First-principles data

compound, symmetry, case, theory, calculated EP at the smallest direct gap [eV]
Nb2V4O9, #165, "gap: HSE06, wavelength: 633, thickness: 200", r2SCAN+U, 0.22
KUS3, #63, -, r2SCAN meta-GGA, 0.01
W15Te6Se10S14, #8, -, r2SCAN meta-GGA, 0.00
NaIn2GaSe3, #58, -, r2SCAN meta-GGA, 1.39